Simulation summary

Within DFT (PBEsol), Si3Ge4 (C2/m) (under 1 GPa pressure) (remark: doubtful) is found to have an average electron effective mass of 0.26 mₑ.
Sc4Te3Se (Cmmm) (ε_[100] = +1.2%, uniaxial) was studied in DFT-LDA, where its density of states N(E) averaged over approximately EF ± 0.2 eV equals 0.670 states/eV per atom.
Cs2YbBrCl3 (Cmcm) was studied in HSE06 hybrid DFT (remark: doubtful: two programs disagree under PBEsol; 4f levels left out), where its theoretical E_gap equals 5.9 eV.
Within DFT (PBEsol), BaGe3Te4 (Pm) ((100) biaxial strain, ε = -0.75%) (remark: doubtful: it relaxed to a cell whose proportions differ from the given one's by over 8%) is found to have a harmonic average of the effective mass of holes over crystal directions of 0.155 mₑ, an E_strain of 0.651 meV per atom and an average in-plane normal stress (+ tensile, − compressive) of -0.453 GPa.